Calculated properties

Task: estimate the DFT (PBEsol) result for BaVO2H (P4/mmm).
Answer: density of states N(E) averaged over approximately EF ± 0.4 eV 0.484 states/eV per atom and largest local spin magnetic moment μ_spin 1.271 Bohr magnetons

Task: estimate the BEEF-vdW result for Mn2AuCuN (P4/mmm, #123).
Answer: density of states N(E) averaged over approximately EF ± 0.4 eV 0.479 states/eV per atom and largest local spin magnetic moment μ_spin 3.460 Bohr magnetons

Q: What does DFT (r2SCAN) give for Ag2CrO2 (P-3m1) (spins up-up-down)?
A: The density of states N(E) averaged over approximately EF ± 0.4 eV is 0.493 states/eV per atom, the spin polarisation near the Fermi level is 20.61 % and the largest local spin magnetic moment μ_spin is 2.716 Bohr magnetons.

Task: estimate the DFT (r2SCAN) result for cabriite (Pd2CuSn) (at 4 GPa).
Answer: density of states N(E) averaged over approximately EF ± 0.4 eV 0.433 states/eV per atom and enthalpy relative to the P4/mmm phase 28.89 meV atom⁻¹

Q: What does DFT (PBEsol) give for Co2Sn3 (C2/m)?
A: The density of states N(E) averaged over approximately EF ± 0.4 eV is 0.652 states/eV per atom and the energy relative to the P63/mmc phase is 89.61 meV atom⁻¹.

Task: estimate the hybrid DFT (HSE06) result for Sn3Bi2Se6 (P-31m, #162).
Answer: density of states N(E) averaged over approximately EF ± 0.4 eV 0.081 states/eV per atom

Task: estimate the DFT (PBEsol) result for OsP (Pnma).
Answer: density of states N(E) averaged over approximately EF ± 0.4 eV 0.644 states/eV per atom

Task: estimate the vdW-DF3-opt1 result for SrRu2GeAs (Cm).
Answer: density of states N(E) averaged over approximately EF ± 0.4 eV 0.482 states/eV per atom

Task: estimate the HSE12s result for TaMo6Cr (C2/m, #12) (C2/m site ordering).
Answer: density of states N(E) averaged over approximately EF ± 0.4 eV 0.403 states/eV per atom

Task: estimate the BEEF-vdW result for Nb5Mo3 (P4/mmm).
Answer: density of states N(E) averaged over approximately EF ± 0.4 eV 0.870 states/eV per atom

Task: estimate the HSEsol result for Mn16SnGe (C2/m, #12).
Answer: density of states N(E) averaged over approximately EF ± 0.4 eV 0.519 states/eV per atom

Q: What does r²SCAN+rVV10 give for CaNi2Sb2O4Se2 (I4/mmm) (+2.4% uniaxial strain along [110])?
A: The density of states N(E) averaged over approximately EF ± 0.4 eV is 0.439 states/eV per atom, the E(ε) − E(0) is 4.858 meV atom⁻¹ and the uniaxial tensile stress (negative in compression) is 3.963 GPa.